DFT results

Crystal & Symmetry & Method & Calculated band gap with SOC [eV] \\
\hline
PdAuBi4 & I4/mcm & r2SCAN+rVV10 & 0.00 \\